Calculated properties

r2SCAN ΔSCF predicts that selenium at the oxygen position (SeO) in IGZO [P2/m, #10] (Ga and Zn ordered in rows, charge +4, on the O site with 1 Ga at 1.94 Å and 3 In at 2.21 to 2.23 Å, atom: In with 5 O at 2.05 to 2.30 Å, 1 Se at 2.52 Å, 1 Zn at 2.97 Å and 1 Ga at 3.00 Å, 2.5 Å from the defect) (remark: such values missed their lab check, which had only other elements) has a ΔE<sub>B</sub>(In 3d) relative to the same site in the perfect lattice of 1.40 eV, an In 3d core-level binding energy shift relative to the average over In sites in the perfect crystal of 1.38 eV, an In 3d BE shift due to initial-state effects, relative to the same lattice site in the pristine bulk of 1.63 eV and a final-state contribution to the In 3d core-level shift relative to the same site in the perfect crystal of -0.23 eV.
LAK ΔSCF on r2SCAN geometries gives an In atom (neighbours O at 2.04, 2.05, 2.13, 2.26 and 2.26 Å; nearest metal Zn at 2.77 Å) in amorphous In-Ga-Zn-O (In:Ga:Zn = 3:1:2) (pristine, quenched model 4) (remark: not checked against measurements; a learned potential made the glass) an In 3d core-level shift (CLS) from the mean In binding energy in the pristine film of -0.28 eV.
r2SCAN ΔSCF gives an In atom (with a share of the trapped electrons; neighbours O at 2.15, 2.23 and 2.29 Å; nearest metal Zn at 2.72 Å; 3.75 Å from the defect) at interstitial H (charge -1; as a hydroxyl; nearest metals Zn at 2.5 Å, In at 2.6 Å, In at 2.7 Å, In at 3.4 Å and In at 3.6 Å) in amorphous In-Ga-Zn-O (In:Ga:Zn = 10:1:1) (remark: not checked against measurements; a learned potential made the glass; it may ionize in a larger cell; metals trap two of the electrons, and in HSE06 such forms are almost never as stable as charge +1; includes a lasting rearrangement of the glass; without the cell's charged background, about 0.2 eV higher per unit of positive charge) an In 3d core-level shift (CLS) from the mean In binding energy in the pristine film of -0.48 eV.